Simulation summary

r2SCAN run on AlInCaS4 (Cmcm) finished: modulus of rigidity = 18.7 GPa, tensile modulus = 50.6 GPa, negative ratio of transverse to axial strain = 0.35, crystal density = 3.04 g/cc, bulk modulus (K) = 55.7 GPa, universal anisotropy index A^U = 2.8
r2SCAN run on Au3Ca3Si (C2/m) finished: partial DOS of Ca 3d states at EF per eV and Ca atom = 0.37, partial DOS of Au 5d states at EF per eV and Au atom = 0.071, partial DOS of Si 3p states at EF per eV and Si atom = 0.68
r2SCAN run on Zn3RhNi2Zr3 (P-62m) finished: main component Vzz of the EFG tensor at Zr = -2.34 ×10²¹ V/m², EFG asymmetry parameter η at the Zr site = 0.15, abs(CQ) for Zr = 9.95 MHz, highest ν_NQR(Zr) = 2.97 MHz, main component Vzz of the EFG tensor at Ni = 6.66 ×10²¹ V/m², EFG asymmetry parameter η at the Ni site = 0.00
r2SCAN run on Ta5TiC6 (C2/m) finished: Re(ε) at 633 nm = -5.5, Im(ε) at 633 nm = 8.7
r2SCAN run on AgFr2F4 (Cmce) finished: formation energy from the elements = -2.27 eV/atom
r2SCAN run on Y5Ge3S (P63/mcm) finished: main component Vzz of the EFG tensor at Ge = 7.40 ×10²¹ V/m², EFG asymmetry parameter η at the Ge site = 0.27, abs(CQ) for Ge = 35.1 MHz, highest ν_NQR(Ge) = 5.81 MHz, main component Vzz of the EFG tensor at S = -1.13 ×10²¹ V/m², EFG asymmetry parameter η at the S site = 0.00
r2SCAN+rVV10 run on Ba2AgPuS5 (Cmc21) finished: main component Vzz of the EFG tensor at Ag = 4.49 ×10²¹ V/m², EFG asymmetry parameter η at the Ag site = 0.30
r2SCAN run on NaSrVS4 (P21/m) finished: electron density-of-states effective mass = 1.6 m₀, effective density of states in the conduction band at 300 K = 5e+19 per cm³, ΔE to next CB = 0.27 eV, mh* = 1.3 m₀, hole density-of-states effective mass = 2.1 m₀, valence-band effective DOS at 300 K = 7.4e+19 per cm³
r2SCAN run on Mg3NiSi3 (C2/m) finished: atomic volume = 16.6 Å³/atom
r2SCAN run on GaAu6Si (P-1) finished: average atomic basin volume of gold from Bader analysis = 20.3 Å³, average atomic basin volume of gallium from Bader analysis = 13.2 Å³, average atomic basin volume of silicon from Bader analysis = 11.5 Å³
r2SCAN run on In3ScF6 (Fmmm) finished: average atomic basin volume of scandium from Bader analysis = 8.1 Å³, average atomic basin volume of indium from Bader analysis = 29.0 Å³, average atomic basin volume of fluorine from Bader analysis = 15.8 Å³
r2SCAN run on Zn2Ni2Sr (Fddd) finished: σ_abs/V for a small spherical nanoparticle in water at λ = 400–700 nm = 21 μm²/μm³, σ_abs/V for a small spherical nanoparticle in water at λ = 700–1350 nm = 5.2 μm²/μm³
r2SCAN+U run on NiTlCl3 (P63/mmc) finished: normalized first moment of the occupied Cl 3p projected density of states about the VBM = -1.74 eV
r2SCAN run on SrAgC2O6 (C2/c) finished: TN = 75 K, mean-field transition temperature TMF = 133 K, paramagnetic Curie temperature θp = -164 K, width of the magnon spectrum = 77 meV, maximum spin wave speed c_max = 36 km s⁻¹, lowest magnon propagation speed = 21 km s⁻¹
r2SCAN run on Na2Y3Te4O12Cl3 (C2/c) finished: stiffness matrix element C46 = -7.3 GPa
r2SCAN run on Ga2InLa2 (P4/mbm) finished: L* (CIELAB colour) = 81, CIE 1976 a* coordinate = 1, CIE b* = 1, chroma C* = 2